Calculated properties

When the (100) surface of La2Ir2Cu (Immm) (4.3 Å film) is calculated with DFT-PBEsol, the WF is 2.75 eV.

We ran HISS+SOC on a film with its surfaces parallel to the (001) planes of ScNbGe (film thickness ~7 Å, plane indexed on the ordered lattice, Sb replacing the outermost Sc atoms) (remark: doubtful) and found that its WF is 4.00 eV.